DFT (PBEsol) predicts that the (11-20) ordered Cd<sub>0.5</sub>Hg<sub>0.5</sub>S surface (R3m) (6.2 Å thick) has an average nearest-neighbor distance of 2.472 Å, an extent of the slab's atomic coordinates along the surface normal of 4.473 Å and a shortest nearest-neighbor distance of 2.440 Å. DFT (PBE) predicts that the (101) surface of tetragonal YBa2Cu3O6 (P4/mmm) (11.1 Å film) has an average nearest-neighbor distance of 2.030 Å, an extent of the slab's atomic coordinates along the surface normal of 10.53 Å and a shortest nearest-neighbor distance of 1.743 Å. DFT (PBE) gives a film with its surfaces parallel to the (110) planes of CdSe (thickness of about 13 Å, with substitution of the outermost Se by Te) an average nearest-neighbor distance of 2.673 Å, a geometric thickness (center to center of the outermost atoms) of 11.88 Å and a nearest-neighbor distance between a substituted site and the rest of the film of 2.770 Å. DFT (PBE) gives the (11-20) ordered Cd<sub>0.5</sub>Hg<sub>0.5</sub>Te surface (R3m) (9.4 Å thick) an average nearest-neighbor distance of 2.814 Å, an extent of the slab's atomic coordinates along the surface normal of 7.578 Å and a shortest nearest-neighbor distance of 2.806 Å. DFT (PBE) predicts that the (11-20) surface of L11 PtCu (R-3m) (8.2 Å film) has an average nearest-neighbor distance of 2.613 Å, an extent of the slab's atomic coordinates along the surface normal of 6.681 Å and a shortest nearest-neighbor distance of 2.591 Å. DFT (PBEsol) gives the (010) Al<sub>2</sub>GaP<sub>2</sub>As surface (Imm2) (5.9 Å thick) an average nearest-neighbor distance of 2.363 Å, an extent of the slab's atomic coordinates along the surface normal of 4.313 Å and a shortest nearest-neighbor distance of 2.333 Å. DFT (PBEsol) gives the (001) surface of rutile SnO2 (P42/mnm) (4.8 Å film) an average nearest-neighbor distance of 1.966 Å, an extent of the slab's atomic coordinates along the surface normal of 3.389 Å and a shortest nearest-neighbor distance of 1.952 Å. DFT (PBEsol) gives the (001) Co surface (Fd-3m) (5.9 Å thick) an average nearest-neighbor distance of 2.272 Å, an extent of the slab's atomic coordinates along the surface normal of 4.755 Å and a shortest nearest-neighbor distance of 2.146 Å. DFT (PBE) predicts that the (11-20) Hf<sub>2</sub>Zr<sub>2</sub>N<sub>3</sub> surface (R3m) (6.4 Å thick) has an average nearest-neighbor distance of 2.121 Å, an extent of the slab's atomic coordinates along the surface normal of 4.801 Å and a shortest nearest-neighbor distance of 2.035 Å. DFT (PBEsol) gives the (110) MoB<sub>4</sub> surface (Immm) (7.6 Å thick) an average nearest-neighbor distance of 1.823 Å, an extent of the slab's atomic coordinates along the surface normal of 5.622 Å and a shortest nearest-neighbor distance of 1.677 Å. DFT (PBE) predicts that the (11-20) surface of Ga2CS (R3m) (7.0 Å film) has an average nearest-neighbor distance of 2.075 Å, an extent of the slab's atomic coordinates along the surface normal of 5.719 Å and a shortest nearest-neighbor distance of 1.939 Å. DFT (PBEsol) gives a film with its surfaces parallel to the (10-10) planes of Sr (thickness of about 11 Å, with substitution of the outermost Sr by Pb) an average nearest-neighbor distance of 3.562 Å, a geometric thickness (center to center of the outermost atoms) of 6.307 Å and a nearest-neighbor distance between a substituted site and the rest of the film of 3.321 Å.